Q: What does r²SCAN give for a C₃≡Si• centre near the nitrided SiO2/4H-SiC interfaces on the polar faces (0.7 Å into the 4H-SiC from interface 1, the Si face, (0001), of 4H-SiC against nitrided SiO2, total charge 0, reaction: Si• + H2S → Si-SH + H) (remark: one path at one site in one model; the bonds that change differ from those named; not checked against measurements)?
A: The initial-state energy on the reaction path, measured from the bare neutral dangling bond and isolated H2S is 0.63 eV.